Simulation summary

Q: What does HSE give for CaAl4S7 in Pmn21?
A: The theoretical electronic band gap is 4.35 eV.

Q: What does r²SCAN give for CaAu2Ga3 in C2/m?
A: The ΔH_f is -0.48 eV atom⁻¹.

Task: estimate the r²SCAN+rVV10 result for La3SiTe2 in Fddd.
Answer: mean atoms-in-molecules (AIM) basin volume for La 24.4 Å3, mean atoms-in-molecules (AIM) basin volume for Si 37.8 Å3 and mean atoms-in-molecules (AIM) basin volume for Te 42.9 Å3

Q: What does r²SCAN+rVV10 give for C6H6N2O2 in P21/c?
A: The elastic constant C46 is -0.8 GPa.

Q: What does r²SCAN give for Y8Pd2Ag in C2/m?
A: The ΔH_f is -0.36 eV atom⁻¹.

Q: What does r²SCAN give for FeNi in C2/m?
A: The C_abs/V of a small sphere in water (400–700 nm) is 13 μm²/μm³ and the C_abs/V of a small sphere in water (700–1350 nm) is 5.0 μm²/μm³.

Task: estimate the r²SCAN result for PuCuIn5 in P4/mmm.
Answer: orbital-resolved DOS at E_F for Pu 6d (eV⁻¹ per Pu atom) 0.43, orbital-resolved DOS at E_F for Pu 5f (eV⁻¹ per Pu atom) 2.23, orbital-resolved DOS at E_F for Cu 3d (eV⁻¹ per Cu atom) 0.15, orbital-resolved DOS at E_F for In 5s (eV⁻¹ per In atom) 0.070 and orbital-resolved DOS at E_F for In 5p (eV⁻¹ per In atom) 0.27

Q: What does r²SCAN give for CuZnGe2O6 in C2/c (remark: elastically unstable)?
A: The elastic constant C46 is 30.5 GPa.

Task: estimate the r²SCAN result for KRh(SeO4)2 in R-3.
Answer: volume per atom 14.3 A^3/atom

Task: estimate the r²SCAN result for BaSc(BO3)2 in R-3.
Answer: ΔH_f -2.92 eV atom⁻¹

Task: estimate the r²SCAN result for Ca2Pt2ZnIn3 in Cm.
Answer: reflectivity (450 nm) 49 %, reflectivity (550 nm) 48 %, reflectivity (633 nm) 56 % and reflectivity (650 nm) 58 %

Task: estimate the r²SCAN result for ZrCuSi2 in P4/nmm.
Answer: real part of the dielectric constant at a wavelength of 633 nm 2.5 and Im(ε) at 633 nm 23

Task: estimate the r²SCAN result for MgFe3B4 in Cmcm.
Answer: worst-axis resistivity scaling figure of merit ρ_0 × λ 41.4 ×10⁻¹⁶ Ω m² and current spin polarization -26 %

Task: estimate the r²SCAN result for LaMgZn5 in Pnma.
Answer: Mg NQCC (absolute value) 1.05 MHz and position of the highest-frequency peak in the magnesium NQR spectrum 0.298 MHz

Q: What does r²SCAN+rVV10 give for NH4(HF)7F in P21/c?
A: The effective mass of electrons at an angle of 7° to the normal of the (100) plane is 0.59 m_0, the electron effective mass along b is 0.60 m_0 and the effective mass of electrons at an angle of 7° to the crystallographic c axis is 0.61 m_0.

Task: estimate the r²SCAN+rVV10 result for Rb2Np2PuTe6 in C2/m.
Answer: nearest-neighbour bond length d(Np–Te) 3.11 Å, nearest-neighbour bond length d(Pu–Te) 3.13 Å and nearest-neighbour bond length d(Rb–Te) 3.64 Å

Task: estimate the r²SCAN+rVV10 result for Ba2Pd3AuBi4 in P-4m2.
Answer: free-carrier plasma frequency 3.85 eV, root mean square (RMS) electron velocity on the Fermi surface 5.84 ×10⁵ m/s, λ × ρ_0 20.4 ×10⁻¹⁶ Ω m², lowest free-carrier plasma energy 2.69 eV, maximum plasma energy ħω_p 4.32 eV and product of resistivity and electron mean free path along the most favourable axis 16.7 ×10⁻¹⁶ Ω m²

Q: What does r²SCAN+U+rVV10 give for cobalt(II) hexafluoroarsenate in P-1?
A: The elastic constant C44 is 20.9 GPa, the elastic constant C55 is 19.2 GPa, the elastic constant C66 is 19.5 GPa, the elastic constant C14 is -4.5 GPa, the elastic constant C15 is -1.5 GPa and the elastic constant C16 is -1.9 GPa.

Q: What does r²SCAN give for Mg8IrGa2 in C2/m?
A: The worst-axis resistivity scaling figure of merit ρ_0 × λ is 19.2 ×10⁻¹⁶ Ω m².

Task: estimate the r²SCAN result for ZnGe13Si17P in Pm.
Answer: ΔH_f 0.02 eV atom⁻¹

Task: estimate the r²SCAN result for Mg2Co3Ga in R-3m.
Answer: elastic constant C11 226 GPa, elastic constant C12 77.6 GPa, elastic constant C13 53.0 GPa, elastic constant C33 236 GPa, elastic constant C44 55.3 GPa and elastic constant C14 9.7 GPa

Q: What does r²SCAN give for Y3RhPt2ZnSn2 in Amm2?
A: The CIELAB lightness L* is 74, the CIE a* is 0.00, the CIE 1976 b* coordinate is -1 and the colour coordinate C* (CIELAB) is 1.

Task: estimate the r²SCAN result for Rh3AuGa2 in P4/mmm.
Answer: per-atom electron population of the occupied Ga(4p) states 2.0 and occupied Ga 4p band center relative to the Fermi level -4.32 eV

Task: estimate the r²SCAN+rVV10 result for C11H9NO2 in P-1.
Answer: elastic constant C44 4.1 GPa, elastic constant C55 8.7 GPa, elastic constant C66 9.8 GPa, elastic constant C14 -1.2 GPa, elastic constant C15 1.5 GPa and elastic constant C16 5.5 GPa

Q: What does r²SCAN+U+rVV10 give for (VO)2F4·3H2O in C2/c?
A: The largest sphere-integrated spin magnetisation is 0.73 μ_B, the mean spin splitting ⟨ΔE_s⟩ of the filled bands (topmost 1 eV) is 0.003 eV, the avg. spin splitting (CBM to CBM + 1 eV) is 0.014 eV and the energy of the most stable non-altermagnetic spin configuration with respect to the most stable altermagnetic one is 0.0 meV per magnetic atom.

Task: estimate the r²SCAN+rVV10 result for BaTeSe3 in Pnma.
Answer: electron effective mass along b 0.56 m_0, electron effective mass along the a axis 0.76 m_0 and m_e*[001] 2.1 m_0

Q: What does r²SCAN give for Sc4BiSe2 in Cmcm?
A: The spectral width of the hyperbolic regime is 0.00 eV and the average interband ε₂ between 800 and 2500 nm is 28.

Q: What does r²SCAN give for Co2IrSb6 in P-31m?
A: The mean atoms-in-molecules (AIM) basin volume for Co is 13.6 Å3, the mean atoms-in-molecules (AIM) basin volume for Ir is 22.5 Å3 and the mean atoms-in-molecules (AIM) basin volume for Sb is 24.0 Å3.

Q: What does r²SCAN give for IrPTe in Pbca?
A: The elastic constant C11 is 355 GPa, the elastic constant C12 is 71.3 GPa, the elastic constant C13 is 77.3 GPa, the elastic constant C22 is 332 GPa, the elastic constant C23 is 70.8 GPa and the elastic constant C33 is 299 GPa.

Q: What does r²SCAN give for CaLa4N4 in I4/m?
A: The CIELAB lightness L* is 55, the CIE a* is -4, the CIE 1976 b* coordinate is -10 and the colour coordinate C* (CIELAB) is 11.

Task: estimate the r²SCAN result for NbIrP in P-62m.
Answer: C_abs/V of a small sphere in water (400–700 nm) 11 μm²/μm³ and C_abs/V of a small sphere in water (700–1350 nm) 3.9 μm²/μm³

Q: What does r²SCAN give for Ca3AuAl3Si2 in P-62m?
A: The CIELAB lightness L* is 81, the CIE a* is -4, the CIE 1976 b* coordinate is 4 and the colour coordinate C* (CIELAB) is 6.